r2SCAN+rVV10 predicts that a surface O atom (bonded to 2 Hf; 0.1 Å below the adsorbate-free surface's top heavy atom) beside intact adsorbed RuCp2 on pristine monoclinic HfO$_2$(001) (surface coverage 0.95 nm⁻²) (remark: the surface is metastable, as it has a lower form; a bond of the surface opens) has a shortest O–Hf bond length of 1.94 Å and a longest O-Hf bond distance of 2.01 Å.